HSE06 gives Ca on Y's site next to N on O's site in cubic Y2O3 in Ia-3 (charge -1, spin 1/2, on the Y site with 6 O at a mean 2.28 Å, about C1 symmetry, nucleus: Y with 1 N at 2.27 Å and 5 O at 2.27 to 2.33 Å, 2.27 Å from the atom with the most spin) (remark: the isotropic part lacks core polarization) a ⁸⁹Y HFC principal value (smallest in magnitude) of 8.18 MHz, a ⁸⁹Y HFC principal value (middle in magnitude) of 9.10 MHz and a ⁸⁹Y hyperfine A-tensor eigenvalue of largest magnitude of 9.27 MHz.